According to DFT-HSE06, Sn substituting for Ga (site 3 of 5) in Ga5P4Sb (Cm) (1 in 15) (remark: doubtful: it includes the strain energy of another functional's geometry) has an energy of substitution of 2.08 eV.
At the r²SCAN+rVV10 level, a neutral missing Ni atom in intermetallic Ag₂Cu₃NiSn₂ (Pm, No. 6) (relative to the pure elements, supercell of 32 atoms) (remark: doubtful: it includes the strain energy of another functional's geometry) shows a defect formation enthalpy ΔH_f of 0.47 eV.
At the DFT-PBEsol level, Ga4Al2P3Sb3 (Cm) shows an E_f of -0.22 eV atom⁻¹.
At the mBEEF level, the (100) surface of LaTi2Ga4 (I4/mmm) (13.7 Å film) shows an electron work function of 4.41 eV.
At the DFT-r2SCAN level, a neutral missing Ag atom in intermetallic Sc₂Zr₂Ag (I4/mmm, No. 139) (relative to the pure elements, supercell of 25 atoms) shows a defect formation enthalpy ΔH_f of 1.31 eV.
According to DFT-r2SCAN, intermetallic Ni₄Cu₃Al (I4/mmm, No. 139) has a cell parameter a of 3.636 Å, a unit-cell parameter c of 13.37 Å, a density ρ of 8.498 g cm⁻³, a ⟨d_NN⟩ of 2.468 Å and a minimum distance between any two atoms of 2.468 Å.
According to DFT-HSE06, a (010)-oriented Hg₂Zn₂S₃Se surface (Cm, No. 8) (6.0 Å slab) has a ⟨d_NN⟩ of 2.361 Å, a film thickness (nucleus to nucleus) of 4.411 Å and a minimum distance between any two atoms of 2.254 Å.
At the rVV10 level, MgSc4Zr (P4/mmm) shows an electronic DOS in a window of about ±0.2 eV centered on the Fermi energy of 1.530 states/eV per atom.
At the DFT-HSE06 level, a (101̄0)-oriented C14 Be₂Re surface (7.5 Å slab) shows an electronic DOS in a window of about ±0.2 eV centered on the Fermi energy of 0.371 states/eV per atom.
According to DFT-HSE06, a (110)-cut slab of lanthanum copper oxide La₃CuO₆ (approximately 10 Å thick, indexed in the unit cell of the ordered structure) has a calculated minimum direct band gap of 2.220 eV.
According to r²SCAN+D3(BJ), a (001)-oriented surface of strontium magnesium germanide SrMgGe (Pnma, No. 62) (16.9 Å slab) has an electron affinity of 2.04 eV.
At the DFT-r2SCAN level, a neutral Y vacancy in Y2AgAl8 (P4/mmm) (33-atom cell, from the pure elements) shows a defect formation enthalpy ΔH_f of 2.38 eV.
According to DFT-r2SCAN, the (110) surface of HfCoNiGa (F-43m) (8.5 Å film) has an electronic DOS in a window of about ±0.2 eV centered on the Fermi energy of 0.447 states/eV per atom and a largest atomic spin magnetic moment of 1.451 μ_B.
According to PET-OMAD-S (machine-learned potential), a neutral missing Ge atom in scandium zinc aluminum germanide Sc₃ZnAl₃Ge₂ (P31m, No. 157) (relative to the pure elements, supercell of 27 atoms) has a defect formation enthalpy ΔH_f of 2.25 eV.
According to DFT-r2SCAN, Bi substituting for Cu in Cu6MnO8 (I4/mmm) (1 in 12) (remark: doubtful: the cells may be in different spin or electronic states, so their differences needn't come from the stated change) has a spin polarization P close to the Fermi level of 23.77 % and a total magnetic moment per cell of 13.94 μ_B.
According to PET-OMat-S (machine-learned potential), a (110)-oriented intermetallic Sc₅IrNi₄ surface (P4/mmm, No. 123) (8.8 Å slab) has a γ_surf of 1.27 J/m^2.